| Formula | Symmetry | System | Theory | Remark | Result |
|---|---|---|---|---|---|
| 4H-silicon carbide | P6_3mc | Mg_Si-Ti_Si associate, 4H polytype, charge -1, spin 1/2, on the quasi-cubic site of Si and the quasi-cubic site of Si, about C1 symmetry, nucleus: C with 4 Si at 1.88 to 1.90 Å, 2.86 Å from the atom with the most spin | PBEsol on HSE06 geometries | - | isotropic ¹³C hyperfine coupling a 9.70 MHz; axial ¹³C hyperfine coupling b (A∥ = a + 2b) 6.42 MHz; net spin on the atom (in its Voronoi cell) 0.059 electrons |
| diamond (carbon) | - | N_C-v_C associate, charge 0, spin 1/2, about Cs symmetry, nucleus: C with 3 C at 1.49 to 1.51 Å, with the most spin, mean of 2 alike | r2SCAN on HSE06 geometries | may be spin-contaminated; in a test radical the isotropic part was over 25% off the all-electron value | isotropic ¹³C hyperfine coupling a 260 MHz; axial ¹³C hyperfine coupling b (A∥ = a + 2b) 68.7 MHz |